* H-decorated V_N near the interface between SiO2 and GaN(1-100), 0.5 angstroms inside the GaN from interface 1: hybrid DFT (HSE06) (remark: one site in one model; the defect moves or rebonds away from this site; includes a wider rearrangement of the stack; the passivant doesn't stay bonded at the defect; its depth differs with its charge; not checked against measurements) binding energy of H in the p-type limit (E_F at the GaN VBM, free-atom reference, positive if bound) 2.93 eV